* monoclinic ThCaRb2Te4 (P2/m): HSE06 theoretical band gap E_g 2.03 eV
* tetragonal Pt2SrB2N (I4/mmm), at 5 GPa: GGA-PBEsol theoretical band gap E_g 0.00 eV
* CdYAl (P63/mmc): r²SCAN theoretical band gap E_g 0.00 eV
* trigonal SnCd5S4Se2 (P-3m1), on the lattice of Pb5SnS4Se2: GGA-PBEsol theoretical band gap E_g 0.00 eV
* W2IrCu (I4/mmm): r²SCAN theoretical band gap E_g 0.00 eV
* tetragonal CoFe2 (I4/mmm), at 4 GPa: GGA-PBEsol theoretical band gap E_g 0.00 eV
* tetragonal InCrHf2 (P4/mmm), +1.6% uniaxial strain along [100]: r²SCAN+rVV10 theoretical band gap E_g 0.00 eV
* rhombohedral KFrI2 (R-3m), -1.5% biaxial strain in the (0001) plane: HSE06 theoretical band gap E_g 4.59 eV
* CsLuO2 (P63/mmc): WC theoretical band gap E_g 2.47 eV
* In3AlN2As2 (Cm), on the lattice of Ga3AlN2As2: HSE06 theoretical band gap E_g 0.00 eV
* orthorhombic LiSi2P3 (Imm2), +2.25% shear strain between [001] and [100]: TPSS theoretical band gap E_g 0.27 eV
* rhombohedral NiSrF6 (R-3m), -4.5% biaxial strain in the (11-20) plane, other dimensions held: HSE06 theoretical band gap E_g 3.77 eV
* orthorhombic BeCdSSe (Pmn2_1), +0.8% biaxial strain in the (001) plane: HSE06 theoretical band gap E_g 2.97 eV
* monoclinic AlNaS2 (C2), on the lattice of NaAlSe2: r²SCANh theoretical band gap E_g 4.25 eV
* ZnSiSb2 (I-42d), +0.5% biaxial strain in the (100) plane: DD-RSH-CAM theoretical band gap E_g 1.06 eV
* triclinic In4PtPd7 (P-1): GGA-PBEsol theoretical band gap E_g 0.00 eV
* orthorhombic Hg3MgS3Te (Pmn2_1): HSEsol theoretical band gap E_g 1.14 eV
* Si2CGe (P63mc), -0.75% biaxial strain in the (0001) plane: GFN1-xTB (tight binding) theoretical band gap E_g 0.00 eV
* orthorhombic Co2Sc2Mg (Immm), at 1.5 GPa: TM theoretical band gap E_g 0.00 eV
* orthorhombic SnSi5 (Imm2): evGW0@PBEsol theoretical band gap E_g 0.80 eV
* orthorhombic ZnBaOSe (Cmcm): r²SCAN theoretical band gap E_g 2.40 eV
* orthorhombic NbTa2AsP2 (Amm2), -3% uniaxial strain along [001], other dimensions held: LAK theoretical band gap E_g 0.00 eV
* hexagonal Sr3Na3AsSb2 (P-62m), on the lattice of Na3Ba3AsSb2: GGA-PBEsol theoretical band gap E_g 0.72 eV
* rhombohedral Bi2Se3 (R-3m), +2.4% uniaxial strain along [11-20]: optB88-vdW theoretical band gap E_g 0.15 eV; vs experiment: unstrained Bi2Se3 (rhombohedral, R-3m): band gap = 0.3 eV (single crystal)
* rhombohedral ordered In0.2Al0.8P (R3m), at 4.5 GPa: HSE06 theoretical band gap E_g 1.62 eV
* tetragonal Ca4AsSe2Cl (I4/mmm), on the lattice of Ca4AsS2Cl: LDA theoretical band gap E_g 1.13 eV
* GaAlAsSb (P3m1): HSE06 theoretical band gap E_g 0.91 eV
* tetragonal SnSrK2S4 (I-42m): QSGW theoretical band gap E_g 4.62 eV
* orthorhombic InZn2NO2 (Cmc2_1): r²SCAN theoretical band gap E_g 0.70 eV
* orthorhombic ordered Sn0.25Ge0.75O2 (Immm): optB88-vdW theoretical band gap E_g 0.95 eV
* Ta2WMoC4 (Pmm2), on the lattice of Ta2WMoN4: r²SCAN+rVV10 theoretical band gap E_g 0.00 eV
* hexagonal GaPtHf (P-6m2): mBEEF theoretical band gap E_g 0.00 eV